Calculated properties

r²SCAN predicts that NiAgCu₅ (11-20) (R3m, no. 160) (d_slab = 6.5 Å) has a work function Φ of 4.32 eV. PET-OMAD-S (machine-learned potential) predicts that Pd₇InSb₂As₂ (100) (C2/m, no. 12) (d_slab = 8.1 Å) has a surface energy γ of 0.94 J m-2. GGA-PBEsol predicts that La₃CoBi (R-3m, no. 166) has a DOS near EF (about ±0.4 eV) of 0.893 states/eV per atom. HSE predicts that NbMn₄P₂ (001) (P4₂/mnm, no. 136) (d_slab = 3.6 Å) (remark: doubtful: it includes the strain energy of another functional's geometry) has a surface energy γ of 2.84 J m-2.